DFT results

| crystal | space group | case | method | result | experimental value |
|---|---|---|---|---|---|
| GeNiTa | Pnma, No. 62 | - | OFR2 | density 12.49 g/cm³; density of states at the Fermi level 0.47 per eV per atom | - |
| AsCsHfS | P21/m, No. 11 | - | r²SCAN | density 6.38 g/cm³; energy relative to competing phases 72 meV atom⁻¹; cohesive energy 4.52 eV/atom | - |
| Al8Cu3GaO15 | P1, No. 1 | - | r²SCAN | density 4.55 g/cm³; energy relative to competing phases 47 meV atom⁻¹; cohesive energy 5.87 eV/atom | - |
| Na4CuSc2In3ZrS12 | C2/m | - | r2SCAN+rVV10 | density 3.76 g/cm³; energy relative to competing phases 27 meV atom⁻¹; cohesive energy 4.37 eV/atom | - |
| Bi3C4CsZr6 | R-3m, No. 166 | - | r²SCAN | density 7.20 g/cm³; energy relative to competing phases -45 meV atom⁻¹; cohesive energy 6.01 eV/atom; density of states at the Fermi level 0.15 per eV per atom | - |
| AlBeCuMgS4 | P21/c, No. 14 | - | r²SCAN | density 2.77 g/cm³; energy relative to competing phases 83 meV atom⁻¹; cohesive energy 4.23 eV/atom | - |
| CaO2Y2 | I4/mmm, No. 139 | - | r²SCAN | density 3.15 g/cm³; cohesive energy 5.71 eV/atom; density of states at the Fermi level 0.57 per eV per atom | - |
| Ir3SiTb2 | P63/mmc, No. 194 | - | r²SCAN | density 14.76 g/cm³; energy relative to competing phases 26 meV atom⁻¹; density of states at the Fermi level 0.55 per eV per atom | - |
| N2RbV | I-42d, No. 122 | - | r2SCAN+rVV10 | density 4.07 g/cm³; energy relative to competing phases -176 meV atom⁻¹; cohesive energy 4.83 eV/atom | - |
| Hf2LaN10Ta2Y3 | Pm, No. 6 | - | PBEsol | density 9.04 g/cm³; energy relative to competing phases 36 meV atom⁻¹ | - |
| Cl2Ga4Mg2O2S5 | P3m1, No. 156 | - | r2SCAN+rVV10 | density 3.36 g/cm³; energy relative to competing phases 89 meV atom⁻¹; cohesive energy 4.07 eV/atom | - |
| BSe | R-3m | - | r2SCAN+rVV10 | density 4.59 g/cm³; energy relative to competing phases 12 meV atom⁻¹; cohesive energy 4.73 eV/atom | - |
| Ti16Ge8O47Se | P1 | no spin | HSE06 | density 2.57 g/cm³ | - |
| Ca5Ga19Si | I4, No. 79 | - | r²SCAN | density 5.21 g/cm³; energy relative to competing phases 17 meV atom⁻¹; cohesive energy 3.16 eV/atom; density of states at the Fermi level 0.21 per eV per atom | - |
| Ca2InNb3O10 | P21/m, No. 11 | - | r²SCAN | density 4.67 g/cm³; energy relative to competing phases 57 meV atom⁻¹; cohesive energy 6.29 eV/atom | - |
| O3SeSr | P21/m, No. 11 | - | r2SCAN+rVV10 | density 4.76 g/cm³; energy relative to competing phases -134 meV atom⁻¹; cohesive energy 4.75 eV/atom | - |
| Mo3ReTi3 | Pnma, No. 62 | - | r²SCAN | density 9.46 g/cm³; energy relative to competing phases 52 meV atom⁻¹; cohesive energy 5.68 eV/atom; density of states at the Fermi level 1.13 per eV per atom | - |
| L10 CuAu | P4/mmm | - | r²SCAN | density 14.89 g/cm³; energy relative to competing phases -8 meV atom⁻¹; cohesive energy 3.71 eV/atom; density of states at the Fermi level 0.28 per eV per atom | CuAu (tetra-auricupride, P4/mmm): density 15.03 g/cm³ |
| Rb4MgCl6 | R-3c | - | r2SCAN+rVV10 | density 2.89 g/cm³; energy relative to competing phases 0 meV atom⁻¹; cohesive energy 3.48 eV/atom | - |
| ordered LuSb0.25As0.75 | R-3m, No. 166 | - | r2SCAN+rVV10 | density 9.09 g/cm³; energy relative to competing phases 15 meV atom⁻¹; cohesive energy 5.35 eV/atom; density of states at the Fermi level 0.13 per eV per atom | - |
| HfLa2NiO6 | P21/c, No. 14 | - | r2SCAN+U | density 7.76 g/cm³; energy relative to competing phases 9 meV atom⁻¹ | - |
| Al3N6Nd8 | P-3m1, No. 164 | - | r²SCAN | density 6.73 g/cm³; energy relative to competing phases 33 meV atom⁻¹; density of states at the Fermi level 0.24 per eV per atom | - |
| Hf2N9ScTi6 | R-3m, No. 166 | - | r²SCAN | density 7.42 g/cm³; energy relative to competing phases 42 meV atom⁻¹; cohesive energy 6.82 eV/atom; density of states at the Fermi level 0.42 per eV per atom | - |
| NiS4Ti2 | P2/m, No. 10 | - | r²SCAN | density 4.11 g/cm³; energy relative to competing phases 18 meV atom⁻¹; cohesive energy 5.02 eV/atom; density of states at the Fermi level 0.36 per eV per atom | - |
| Ge2Rh3Sc | Imma, No. 74 | - | LDA | density 8.82 g/cm³; energy relative to competing phases 120 meV atom⁻¹; density of states at the Fermi level 0.15 per eV per atom | - |
| AlP5RuSi2 | P1, No. 1 | - | r²SCAN | density 3.68 g/cm³; cohesive energy 4.44 eV/atom | - |
| CuGa2Rh3 | P-3m1, No. 164 | - | r²SCAN | density 10.73 g/cm³; energy relative to competing phases -7 meV atom⁻¹; cohesive energy 4.88 eV/atom; density of states at the Fermi level 0.44 per eV per atom | - |
| Si | C2/m | - | r²SCAN | density 2.29 g/cm³; cohesive energy 4.56 eV/atom | Si (Fd-3m): cohesive energy 455.6 kJ/mol (heat of sublimation); Si (phase not stated): density 2.33 g/cm³ (77 K) |
| Ca2Ge3Th3 | P63/mcm, No. 193 | - | PBEsol | density 7.92 g/cm³; energy relative to competing phases 130 meV atom⁻¹; density of states at the Fermi level 0.85 per eV per atom | - |
| GaGeYZn | P-3m1, No. 164 | - | r²SCAN | density 6.04 g/cm³; energy relative to competing phases 46 meV atom⁻¹; cohesive energy 3.64 eV/atom; density of states at the Fermi level 0.30 per eV per atom | - |
| MoPt3 | C2/m | - | r²SCAN | density 18.64 g/cm³; energy relative to competing phases -1 meV atom⁻¹; cohesive energy 5.99 eV/atom; density of states at the Fermi level 0.64 per eV per atom | - |
| Al4B4O14PbSr | P-1, No. 2 | - | r²SCAN | density 3.77 g/cm³; cohesive energy 6.31 eV/atom | - |